RbLa2AuS4 (Cmcm)
functional: r2SCAN+rVV10
energy above hull: 46 meV/atom
cohesive energy: 5.04 eV/atom
density: 5.32 g/cm³
formation energy with spin-orbit coupling: -1.868 eV/atom

triclinic C<sub>15</sub>H<sub>15</sub>AsMoO<sub>3</sub>Si (P-1, triclinic)
functional: r2SCAN+rVV10
calculated band gap: 2.1 eV

tetragonal LaNiAl<sub>5</sub> (P4/mmm, tetragonal)
functional: DFT (r2SCAN)
quadrupole coupling size (Ni): 5.93 MHz
highest NQR line (Ni): 2.97 MHz

monoclinic RhTeS (P2<sub>1</sub>/c, monoclinic)
functional: DFT (r2SCAN)
mean Bader basin volume (Rh): 16.2 Å³
mean Bader basin volume (Te): 24.6 Å³
mean Bader basin volume (S): 19.3 Å³

monoclinic KNaY<sub>2</sub>Cl<sub>8</sub> (P2/m, monoclinic)
functional: hybrid DFT (HSE06)
calculated least direct gap: 5.59 eV
calculated band gap with spin-orbit coupling: 5.56 eV

trigonal Rb<sub>2</sub>LiCrCl<sub>6</sub> (P-3m1, trigonal)
functional: r2SCAN+U+rVV10
electron density of states mass: 7.9 m_e
effective density of conduction states at 300 K: 5.6e+20 per cm³
distance to the next conduction band of its spin: 0.04 eV
hole mass: 6.4 m_e
hole density of states mass: 6.8 m_e
effective density of valence states at 300 K: 4.4e+20 per cm³

monoclinic C<sub>10</sub>H<sub>18</sub>N<sub>2</sub>O<sub>3</sub> (P2<sub>1</sub>, monoclinic)
functional: r2SCAN+rVV10
mean electron effective mass: 19.00 m_e

CeEuCuTeSe2 (Cmcm)
functional: r2SCAN+rVV10
other spins edge below the valence band top: 0.96 eV
other spins edge above the conduction band bottom: 0.27 eV

cubic ZrPdCuGa (F-43m, cubic)
functional: DFT (r2SCAN)
elastic constant (C11): 166 GPa
elastic constant (C12): 145 GPa
elastic constant (C44): 48.5 GPa

orthorhombic TlMnVSe<sub>3</sub> (Cmcm, orthorhombic)
functional: DFT (r2SCAN)
states at the Fermi level per eV per atom of its element (Tl 6s): 0.024
states at the Fermi level per eV per atom of its element (Tl 6p): 0.024
states at the Fermi level per eV per atom of its element (Mn 3d): 0.18
states at the Fermi level per eV per atom of its element (V 3d): 0.45
states at the Fermi level per eV per atom of its element (Se 4p): 0.20

orthorhombic ScFeB<sub>2</sub> (Pnma, orthorhombic)
functional: DFT (r2SCAN)
nearest neighbours (B–B): 1.72 Å
nearest neighbours (Fe–B): 2.11 Å
nearest neighbours (Sc–B): 2.45 Å

monoclinic C<sub>4</sub>H<sub>2</sub>CsN<sub>3</sub>O<sub>4</sub> (P2<sub>1</sub>/c, monoclinic)
functional: r2SCAN+rVV10
shear modulus: 8.8 GPa
Young's modulus: 23.3 GPa
Poisson ratio: 0.33
density: 2.83 g/cm³
hydrostatic bulk modulus: 19.2 GPa
universal anisotropy index: 13